{"compound": "pristine Mo(110)", "system": "surface Mo atom (bonded to 10 Mo, and to N and Si of the adsorbate; 0.1 Å above the adsorbate-free surface's top heavy atom) beside reacted SiMe2(NMe2)2 (split into C5H15N2Si (on Mo) and CH3 (on Mo)), coverage 0.89 per nm²", "method": "RPBE ΔSCF on r²SCAN+rVV10 geometries", "remark": "its lab check passed, but had no case like this; other products may be lower", "EB(Mo 3d5/2) (EF = 0, calibrated to one experimental line) [eV]": 227.81, "Mo 3d5/2 CLS relative to the substrate component [eV]": -0.09}